formula & case & method & ECN of O & average bond length of O [Å] \\
\hline
antipolar orthorhombic (Pbca) Hf0.5Zr0.5O2 with Ba on 3.12% of the cation sites and compensating vacancies on 1.56% of the O sites & clamped to the polar phase's (001) plane at +2% biaxial strain, in its own lowest orientation, one quasi-random Zr16Hf15BaO63 cell & r2SCAN+rVV10 & 3.3 & 2.147 \\